Simulation summary

compound & system & functional & remark & result \\
\hline
phosphosilicate glass (PSG) with P:Si = 1:8 (Si$_{32}$P$_4$O$_{74}$ model) & reaction P-O + NH3 → P-NH2 + H-O of one molecule with one P-O bond, attack at P 4-fold coordinated by O, leaving O linked to 1 P and 1 Si with a 147° bond angle, one 1.58 Å bond chosen for low product energy & transition-state theory on r²SCAN+rVV10 & not checked against measurements; the glass is a bond-switching model; other bonds change too; the highest of 2 saddles; the H passes by way of another atom; a higher saddle may lie on the way; no tunnelling or back reaction & log₁₀ of the pseudo-first-order rate constant per bond in s⁻¹, in equilibrium with gas at 1 bar and 400 °C -3.5; log₁₀ of the pseudo-first-order rate constant per bond in s⁻¹, in equilibrium with gas at 1 bar and 900 °C 0.2 \\
amorphous Al2SiO5 & reaction Si-O + NH3 → Si-NH2 + H-O of one molecule with one Si-O bond, at one 1.61 Å bond picked for a low transition state, with the attacked Si bonded to 4 O, and the leaving O to 1 Si and 1 Al at an angle of 122° to the bond & transition-state theory on r²SCAN+rVV10 & not checked against measurements; a learned potential made the glass; other bonds change too; the search is unsure in glasses with a metal; rough, as the saddle's unstable mode wasn't resolved; the attacked bond doesn't fully break; no tunnelling or back reaction & log₁₀ of the pseudo-first-order rate constant per bond in s⁻¹, in equilibrium with gas at 1 bar and 400 °C -0.1; log₁₀ of the pseudo-first-order rate constant per bond in s⁻¹, in equilibrium with gas at 1 bar and 900 °C 2.0 \\
amorphous SiBCN containing 8 atomic percent hydrogen (modeled as Si$_{28}$B$_{24}$N$_{54}$C$_8$H$_{10}$) & reaction Si-C + NH3 → Si-NH2 + H-C of one molecule with one Si-C bond, attack on Si bonded to 3 N and 1 C, cleaving one typical 1.88 Å bond to C that carries 1 B and 3 Si, at 77°, 99° and 115° to that bond & transition-state theory on r²SCAN+rVV10 & not checked against measurements; the glass is a bond-switching model; other bonds change too; this glass's gap and easiest reactions may be those of defects; the highest of 2 saddles; the H passes by way of another atom; a higher saddle may lie on the way; the search may have missed a lower form; counted from a lower form of the glass; no tunnelling or back reaction & log₁₀ of the pseudo-first-order rate constant per bond in s⁻¹, in equilibrium with gas at 1 bar and 400 °C -17.3; log₁₀ of the pseudo-first-order rate constant per bond in s⁻¹, in equilibrium with gas at 1 bar and 900 °C -7.9 \\
InGaZnO$_4$ with an amorphous structure & reaction In-O + H2O → In-OH + H-O of one molecule with one In-O bond, one reaction site selected for a low transition state, bond length 2.13 Å, 5 O on the attacked In, 1 Ga and 2 In on the leaving O, angles to that bond at O of 94° and 120° & transition-state theory on r²SCAN+rVV10 & not checked against measurements; a learned potential made the glass; other bonds change too; the search is unsure in glasses with a metal; the attacked bond doesn't fully break; no tunnelling or back reaction & log₁₀ of the pseudo-first-order rate constant per bond in s⁻¹, in equilibrium with gas at 1 bar and 400 °C 4.9; log₁₀ of the pseudo-first-order rate constant per bond in s⁻¹, in equilibrium with gas at 1 bar and 900 °C 4.9 \\
MgSiO$_3$ with an amorphous structure & reaction Si-O + H2O → Si-OH + H-O of one molecule with one Si-O bond, at one 1.6 Å bond between the attacked Si (bonded to 4 O) and the leaving O (bonded to 1 Si and 3 Mg, at 116°, 118° and 139° to the bond), selected for its low transition state & transition-state theory on r²SCAN+rVV10 & not checked against measurements; a learned potential made the glass; other bonds change too; the search is unsure in glasses with a metal; rough, as the saddle's unstable mode wasn't resolved; the attacked bond doesn't fully break; counted from a lower form of the glass; no tunnelling or back reaction & log₁₀ of the pseudo-first-order rate constant per bond in s⁻¹, in equilibrium with gas at 1 bar and 400 °C 3.8; log₁₀ of the pseudo-first-order rate constant per bond in s⁻¹, in equilibrium with gas at 1 bar and 900 °C 4.6 \\
a-BN (sp²) & reaction B-N + NH3 → B-NH2 + H-N of one molecule with one B-N bond, attack on B bonded to 3 N, cleaving one typical 1.5 Å bond to N that links 3 B, at 114° and 115° to that bond & transition-state theory on r²SCAN+rVV10 & not checked against measurements; the glass is a bond-switching model; other bonds change too; the highest of 2 saddles; no tunnelling or back reaction & log₁₀ of the pseudo-first-order rate constant per bond in s⁻¹, in equilibrium with gas at 1 bar and 400 °C -10.6; log₁₀ of the pseudo-first-order rate constant per bond in s⁻¹, in equilibrium with gas at 1 bar and 900 °C -4.1 \\
Y$_2$Si$_2$O$_7$ with an amorphous structure & reaction Si-O + H2O → Si-OH + H-O of one molecule with one Si-O bond, one site chosen for a low-lying TS, bond length 1.62 Å, attacked Si neighbors: 4 O, leaving O neighbors: 1 Si + 2 Y, angles to the bond: 94°, 126° & transition-state theory on r²SCAN+rVV10 & not checked against measurements; a learned potential made the glass; other bonds change too; may be several orders of magnitude too high; the search is unsure in glasses with a metal; the attacked bond doesn't fully break; no tunnelling or back reaction & log₁₀ of the pseudo-first-order rate constant per bond in s⁻¹, in equilibrium with gas at 1 bar and 25 °C -9.9 \\
ZrO$_2$ with an amorphous structure & reaction Zr-O + H2O → Zr-OH + H-O of one molecule with one Zr-O bond, attack on Zr bonded to 7 O, cleaving one typical 2.02 Å bond to O that links 3 Zr, at 107° and 145° to that bond & transition-state theory on r²SCAN+rVV10 & not checked against measurements; a learned potential made the glass; other bonds change too; the search is unsure in glasses with a metal; rough, as the saddle's unstable mode wasn't resolved; the attacked bond doesn't fully break; no tunnelling or back reaction & log₁₀ of the pseudo-first-order rate constant per bond in s⁻¹, in equilibrium with gas at 1 bar and 400 °C -5.8; log₁₀ of the pseudo-first-order rate constant per bond in s⁻¹, in equilibrium with gas at 1 bar and 900 °C -1.3 \\
amorphous MgAl2O4 & reaction Al-O + H2O → Al-OH + H-O of one molecule with one Al-O bond, at one 1.84 Å bond picked for a low transition state, with the attacked Al bonded to 5 O, and the leaving O to 2 Al and 1 Mg at angles of 94° and 141° to the bond & transition-state theory on r²SCAN+rVV10 & not checked against measurements; a learned potential made the glass; other bonds change too; the search is unsure in glasses with a metal; leaves out any barrier to the bond's final parting; no tunnelling or back reaction & log₁₀ of the pseudo-first-order rate constant per bond in s⁻¹, in equilibrium with gas at 1 bar and 400 °C 5.8; log₁₀ of the pseudo-first-order rate constant per bond in s⁻¹, in equilibrium with gas at 1 bar and 900 °C 5.4 \\
amorphous TiO2 & reaction Ti-O + HF → Ti-F + H-O of one molecule with one Ti-O bond, at one 1.78 Å bond picked for a low transition state, with the attacked Ti bonded to 5 O, and the leaving O to 2 Ti at an angle of 131° to the bond & transition-state theory on r²SCAN+rVV10 & not checked against measurements; a learned potential made the glass; other bonds change too; may be several orders of magnitude too high; the search is unsure in glasses with a metal; the attacked bond doesn't fully break; the energy may include a settling of the glass; no tunnelling or back reaction & log₁₀ of the pseudo-first-order rate constant per bond in s⁻¹, in equilibrium with gas at 1 bar and 25 °C 9.6 \\
amorphous ZrSiO4 & reaction Zr-O + H2O → Zr-OH + H-O of one molecule with one Zr-O bond, at one 2.23 Å bond picked as typical, with the attacked Zr bonded to 7 O, and the leaving O to 4 Zr at angles of 97°, 109° and 140° to the bond & transition-state theory on r²SCAN+rVV10 & not checked against measurements; a learned potential made the glass; other bonds change too; may be several orders of magnitude too high; the search is unsure in glasses with a metal; rough, as the saddle's unstable mode wasn't resolved; the attacked bond doesn't fully break; no tunnelling or back reaction & log₁₀ of the pseudo-first-order rate constant per bond in s⁻¹, in equilibrium with gas at 1 bar and 25 °C -15.9 \\
Zr$_2$Al$_2$O$_7$ with an amorphous structure & reaction Al-O + NH3 → Al-NH2 + H-O of one molecule with one Al-O bond, attack at Al 4-fold coordinated by O, leaving O linked to 2 Al and 1 Zr at 112° and 135° to the reacting bond, one 1.79 Å bond chosen for low product energy & transition-state theory on r²SCAN+rVV10 & not checked against measurements; a learned potential made the glass; other bonds change too; the search is unsure in glasses with a metal; rough, as the saddle's unstable mode wasn't resolved; the attacked bond doesn't fully break; no tunnelling or back reaction & log₁₀ of the pseudo-first-order rate constant per bond in s⁻¹, in equilibrium with gas at 1 bar and 400 °C -10.4; log₁₀ of the pseudo-first-order rate constant per bond in s⁻¹, in equilibrium with gas at 1 bar and 900 °C -3.9 \\
HfO$_2$ with an amorphous structure & reaction Hf-O + H2 → Hf-H + H-O of one molecule with one Hf-O bond, attack on Hf bonded to 8 O, cleaving one typical 2.2 Å bond to O that links 3 Hf, at 103° and 144° to that bond & transition-state theory on r²SCAN+rVV10 & not checked against measurements; a learned potential made the glass; other bonds change too; the search is unsure in glasses with a metal; rough, as the saddle's unstable mode wasn't resolved; the attacked bond doesn't fully break; a higher saddle may lie on the way; no tunnelling or back reaction & log₁₀ of the pseudo-first-order rate constant per bond in s⁻¹, in equilibrium with gas at 1 bar and 400 °C -14.6; log₁₀ of the pseudo-first-order rate constant per bond in s⁻¹, in equilibrium with gas at 1 bar and 900 °C -6.0 \\
Ta$_2$O$_5$ with an amorphous structure & reaction Ta-O + H2O → Ta-OH + H-O of one molecule with one Ta-O bond, one site picked for a low-lying product, d(Ta–O) = 1.92 Å, ∠Ta–O–Ta = 143°, attacked Ta bound to 6 O, leaving O to 2 Ta & transition-state theory on r²SCAN+rVV10 & not checked against measurements; a learned potential made the glass; other bonds change too; the search is unsure in glasses with a metal; the attacked bond doesn't fully break; no tunnelling or back reaction & log₁₀ of the pseudo-first-order rate constant per bond in s⁻¹, in equilibrium with gas at 1 bar and 400 °C 2.4; log₁₀ of the pseudo-first-order rate constant per bond in s⁻¹, in equilibrium with gas at 1 bar and 900 °C 3.4 \\
amorphous Hf2Si2O5N2 & reaction Si-N + NH3 → Si-NH2 + H-N of one molecule with one Si-N bond, at one 1.78 Å bond picked for a low transition state, with the attacked Si bonded to 2 O and 2 N, and the leaving N to 1 Si and 3 Hf at angles of 98°, 112° and 136° to the bond & transition-state theory on r²SCAN+rVV10 & not checked against measurements; a learned potential made the glass; other bonds change too; the search is unsure in glasses with a metal; the highest of 2 saddles; rough, as the saddle's unstable mode wasn't resolved; a higher saddle may lie on the way; no tunnelling or back reaction & log₁₀ of the pseudo-first-order rate constant per bond in s⁻¹, in equilibrium with gas at 1 bar and 400 °C 4.8; log₁₀ of the pseudo-first-order rate constant per bond in s⁻¹, in equilibrium with gas at 1 bar and 900 °C 4.7 \\
Al$_2$O$_3$ with an amorphous structure & reaction Al-O + H2O → Al-OH + H-O of one molecule with one Al-O bond, at one 1.83 Å bond selected for low transition-state and product energies, attacked Al coordinated by 5 O, leaving O by 3 Al, Al–O–Al angles of 118° and 148° to the breaking bond & transition-state theory on r²SCAN+rVV10 & not checked against measurements; a learned potential made the glass; other bonds change too; the search is unsure in glasses with a metal; includes a lasting rearrangement of the glass; no tunnelling or back reaction & log₁₀ of the pseudo-first-order rate constant per bond in s⁻¹, in equilibrium with gas at 1 bar and 400 °C 10.9; log₁₀ of the pseudo-first-order rate constant per bond in s⁻¹, in equilibrium with gas at 1 bar and 900 °C 8.2 \\